According to r2SCAN, hexagonal Zr2PbN in P63/mmc has a formation enthalpy of -1.10 eV atom⁻¹.
According to r2SCAN, monoclinic Ti5O in C2/c has a formation enthalpy of -1.02 eV atom⁻¹.